Rb3ScTe3 in C2/m, No. 12, element: Te
functional: DFT (r2SCAN)
mean screening shift of Te 3d5/2: 1.45 eV